DFT results

1. near-interfacial V_O defect with one F atom added, a-HfO₂ on a-SiO₂, 0.3 Å into the amorphous HfO2 from interface 1: hybrid DFT (HSE06) (remark: one site in one model; a metastable level; this method missed its lab check) 0/-1 CTL referenced to the VBM of amorphous HfO₂ 2.44 eV
2. V_O near the a-HfO₂/a-Al₂O₃ interface, 5.2 Å into the amorphous HfO2 from interface 2, at a site bonded to 4 Hf: DFT (r2SCAN) (remark: one site in one model; a lower structure may be missing; the same calculation in HSE06 missed its lab check) +2/0 CTL referenced to the VBM of amorphous HfO₂ 3.05 eV
3. interstitial H near the interface of amorphous HfO2 on amorphous InGa3Zn2O8, 6.0 Å into the amorphous HfO2 from interface 2, bonded to 1 O at charge +1, bonded to 2 Hf at charge -1: hybrid DFT (HSE06) (remark: one site in one model; one charge is only metastable; not converged with the cell's size; this method missed its lab check) +1/-1 CTL referenced to the VBM of amorphous HfO₂ 3.56 eV, (+1/-1) charge transition level below the CBM of amorphous HfO₂ 1.99 eV
4. an O vacancy near the interface of amorphous HfO2 on amorphous InGaZn4O7, 4.0 Å into the amorphous InGaZn4O7 from interface 2, at a site bonded to 1 Ga + 2 Zn: hybrid DFT (HSE06) (remark: one site in one model; one charge is only metastable; the glass itself may hold the carrier; includes a wider rearrangement of the stack; not converged with the cell's size; a lower structure may be missing; this method missed its lab check) +2/0 CTL referenced to the VBM of amorphous HfO₂ 2.73 eV, (+2/0) charge transition level below the CBM of amorphous HfO₂ 2.82 eV
5. near-interfacial O_i defect in an a-HfO₂/a-InGaZnO₄ stack, 1.4 Å into the amorphous InGaZnO4 from interface 1, bonded to 1 O at charge +2, bonded to 1 Ga + 3 Zn at charge -2: hybrid DFT (HSE06) (remark: one site in one model; a metastable level; the glass itself may hold the carrier; includes a wider rearrangement of the stack; the defect moves or rebonds away from this site; this method missed its lab check) -1/-2 CTL referenced to the VBM of amorphous HfO₂ 1.60 eV, (-1/-2) charge transition level below the CBM of amorphous HfO₂ 3.95 eV
6. Si vacancy near the HfO₂/Si(001) interface, 8.5 Å into the Si from interface 1, the upper (001) face of Si against HfO2, at a site bonded to 4 Si: hybrid DFT (HSE06) (remark: one site in one model; the defect moves or rebonds away from this site; not converged with the cell's size; this method missed its lab check) -1/-2 CTL referenced to the VBM of amorphous HfO₂ 3.30 eV, (-1/-2) charge transition level below the CBM of amorphous HfO₂ 2.26 eV